Simulation summary

Crystal & Space group & Functional & Result \\
\hline
PtTeCl & P4$_{2}$/mmc, tetragonal & r²SCAN+rVV10 & field gradient Vzz (Te) 4.51 ×10²¹ V/m²; field gradient's asymmetry (Te) 0.75; field gradient Vzz (Cl) -16.2 ×10²¹ V/m²; field gradient's asymmetry (Cl) 0.46; quadrupole coupling size (Cl) 32.0 MHz; highest NQR line (Cl) 16.6 MHz \\
WCrCoIr & Pmmm, orthorhombic & DFT (r2SCAN) & electrons per atom (filled shells, Ir 5d) 7.9; band centre from the Fermi level (filled shells, Ir 5d) -3.73 eV \\